When the gas-phase oxygen atom transfer (OAT) reaction of Pt(CH3)2 with N2O forming PtO(CH3)2 and N2 is calculated with PW6B95-D3(BJ)//ωB97X-D3(BJ) (remark: the same calculation in ωB97M-V missed its lab check on transition metals' reaction enthalpies), the ΔH of reaction at 298 K is -66.0 kJ/mol.
When the gas-phase oxidative addition Ru(Me-amd)2(CO) + NH3 → RuH(Me-amd)2(NH2)(CO) (Me-amd: N,N'-dimethylacetamidinate) is calculated with ωB97M-V//ωB97X-D3(BJ) (remark: this method missed its lab check on transition metals' reaction enthalpies; a species has a lower, rearranged form), the ΔH of reaction at 298 K is 67.3 kJ/mol, the free enthalpy of reaction Δ_rG at 100 °C and 1 bar is 131.9 kJ/mol, the free enthalpy of reaction Δ_rG at 200 °C and 1 bar is 148.0 kJ/mol, the free enthalpy of reaction Δ_rG at 300 °C and 1 bar is 163.7 kJ/mol and the free enthalpy of reaction Δ_rG at 400 °C and 1 bar is 179.1 kJ/mol.
We ran PW6B95-D3(BJ)//ωB97X-D3(BJ) on the gas-phase abstraction reaction of ReCl5 with SiH3 to give ReCl4 and SiH3Cl (remark: the same calculation in ωB97M-V missed its lab check on transition metals' reaction enthalpies; strong spin-orbit coupling is left out) and found that its ΔH of reaction at 298 K is -188.4 kJ/mol.
We ran rev-vdW-DF2//PBE0-D3(BJ) on the gas-phase reaction Al(CH2CHCH2)(N(CH3)2)2 → AlH(CH2CHCH2)(N(CH3)2) + CH3NCH2 (remark: not checked against measurements) and found that its molar reaction enthalpy at 298 K is 153.5 kJ/mol.
We ran CCSD(T)//PBE0-D3(BJ) on the gas-phase reaction BH2(OEt) → BH + EtOH (remark: not checked against measurements) and found that its enthalpy change of the reaction at 298 K is 482.1 kJ/mol.
When the gas-phase reaction GeMe3(NHMe) → GeHMe3 + HN=CH2 is calculated with PBE0-D3(BJ) (remark: not checked against measurements), the enthalpy change of the reaction at 298 K is 126.8 kJ/mol and the entropy of reaction, ΔS_rxn (T = 298 K, P = 1 bar) is 145 J/(mol K).
We ran ωB97M-V//ωB97X-D3(BJ) on the gas-phase ligand exchange Ir(acac)(CO)2 + Al(CH3)2Cl → IrCl(CO)2 + Al(acac)(CH3)2 (acac: acetylacetonate) (remark: not checked against measurements) and found that its ΔH of reaction at 298 K is -6.0 kJ/mol, its free enthalpy of reaction Δ_rG at 100 °C and 1 bar is -11.4 kJ/mol, its free enthalpy of reaction Δ_rG at 200 °C and 1 bar is -13.2 kJ/mol, its free enthalpy of reaction Δ_rG at 300 °C and 1 bar is -14.9 kJ/mol and its free enthalpy of reaction Δ_rG at 400 °C and 1 bar is -16.8 kJ/mol.
We ran optB88-vdW//PBE0-D3(BJ) on the gas-phase reaction BH2I → BI + H2 (remark: not checked against measurements) and found that its molar reaction enthalpy at 298 K is 276.8 kJ/mol.